First-principles data

| Compound | Symmetry | Case | Functional | Remark | on-site spring constant k_min of zinc in the most compliant direction [eV/Å²] | Intermediate principal value of the onsite force-constant tensor Φii of the zinc atom [eV/Å²] | Largest eigenvalue of the on-site force-constant matrix of Zn [eV/Å²] |
|---|---|---|---|---|---|---|---|
| beta-Si3N4 | P6_3/m | Zn interstitial (Zn_i), charge state q = 0 | PBEsol | rough, as an atom is too loosely held to be harmonic | 0.6 | 6.7 | 6.7 |